1. TlCu₃HfSe₄ [P4̄3m, No. 215]: revPBE calculated minimum direct band gap 1.965 eV
2. tetragonal BaO2 [I4/mmm]: r²SCAN calculated minimum direct band gap 2.672 eV